{"formula": "Co3Ga", "sg": "Fm-3m", "case": "(100) surface, ending in half a plane of Co over CoGa", "xc": "r2SCAN", "surface energy [J/m2]": 2.29}
{"formula": "La₂AlSb₄ (111) surface", "sg": "P4̄m2, #115", "case": "terminated by a half-occupied layer of Al over La", "xc": "r²SCAN+rVV10", "surface energy [J/m2]": 0.83}
{"formula": "La3Ni", "sg": "Pnma", "case": "(010) surface, ending in La over LaNi", "xc": "r2SCAN", "surface energy [J/m2]": 0.79}
{"formula": "SrV3O7", "sg": "Pmmn", "case": "(101) surface, ending in O (out of VO) over 2 O, Sr, V (out of VO) and 2 O", "xc": "r²SCAN+U", "surface energy [J/m2]": 0.74}
{"formula": "titanium(IV) carbonate (011) surface", "sg": "P2₁/c, #14", "case": "terminated by O (out of CO) over C (out of CO) and O", "xc": "r2SCAN", "surface energy [J/m2]": 0.58}
{"formula": "Y3IrGa3", "sg": "C2/m", "case": "(001) surface, ending in Ga over Ir", "xc": "r2SCAN", "surface energy [J/m2]": 1.30}
{"formula": "In2TiO5", "sg": "Pnma", "case": "(001) surface, ending in O over O and Ti", "xc": "r2SCAN", "surface energy [J/m2]": 1.39}
{"formula": "1T-vanadium diselenide (011̄3) surface", "case": "terminated by Se over V", "xc": "r²SCAN+rVV10", "surface energy [J/m2]": 0.36}